First-principles data

HSE06 gives Ag4Co3IrTe8 in R-3m (remark: doubtful) a calculated min. direct gap of 0.834 eV.